We ran PBEsol on Ba$_{2}$ZrPbO$_{6}$ (space group Fm$\bar{3}$m) (-1% uniaxial strain along [111]) and found that its ΔE vs. the undeformed cell is 0.874 meV atom⁻¹ and its uniaxial stress (+ tensile, − compressive) is -1.863 GPa.
When Hf$_{5}$Ta (space group P$\bar{6}$2m) is calculated with HSE06 (remark: without LO-TO splitting), the highest Γ-point phonon frequency is 165 cm^-1.
We ran r2SCAN+rVV10 on YBiO$_{2}$S (space group P3m1) and found that its harmonic mean of the directional hole effective masses is 0.654 m₀.
When Cu$_{3}$S$_{2}$ (space group R32) is calculated with TM, the calculated VBM–CBM gap is 0.0 eV.
When trinickel aluminide (space group Fm$\bar{3}$m) is calculated with PBEsol+DMFT, the max. long-lived d moment (PM state) is 0.182 Bohr magnetons, the largest instantaneous d-shell magnetic moment is 1.015 Bohr magnetons and the mass enhancement m*/m is 1.565.
We ran HISS on TaZnGaMg (space group I$\bar{4}$m2) and found that its B$_{0}$ is 114 GPa.
When TaVCrRu (space group P4mm) is calculated with r2SCAN, the ρ is 11.44 g/cm^3, the ⟨d$_{NN}$⟩ is 2.590 Å, the unit cell dimension a is 3.028 Å, the lattice constant c is 6.093 Å and the mean distance between the chromium site and the 14 closest atoms is 2.782 Å.
When ordered BiSbSe$_{0.5}$S$_{0.5}$Te$_{2}$ (space group P2/m) is calculated with rVV10, the V/N is 32 Å3/atom.
We ran PBEsol on MgZn$_{5}$S$_{6}$ (space group P3m1) (remark: without LO-TO splitting) and found that its highest Γ-point phonon frequency is 399 cm^-1.
When ordered In$_{0.25}$Ga$_{0.5}$Al$_{0.25}$ (space group P4/mmm) is calculated with OFR2, the V/N is 19 Å3/atom.
When Cu2MgSiSe2Te2 (space group Fmm2) is calculated with rVV10+U, the V/N is 26 Å3/atom.
We ran HSE06 on zinc-blende ZnS (space group F$\bar{4}$3m) (-2% uniaxial strain along [001]) and found that its calculated VBM–CBM gap is 3.2 eV. In experiments on unstrained ZnS (cubic, F-43m), the band gap is 3.68 eV (298 K).
We ran r2SCAN+D3(BJ) on LaMnAs (space group P4/nmm) (remark: doubtful) and found that its B$_{0}$ is 71 GPa.
When Be$_{5}$Sc (space group P6/mmm) is calculated with PBEsol, the B$_{0}$ is 111 GPa.
We ran HSE06 on ordered Cs$_{0.5}$Rb$_{1.5}$KAs (space group P3m1) (at 1 GPa) and found that its V/N is 39 Å3/atom.
When AlInTe2 (space group P4/mmm) is calculated with LAK, the mean density of states in a window of roughly ±0.4 eV centred on E$_{F}$ is 0.387 states/eV per atom and the energy of mixing ΔE$_{mix}$ (reference states: InTe and AlTe, both in space group Fm$\bar{3}$m) is 57.53 meV atom⁻¹.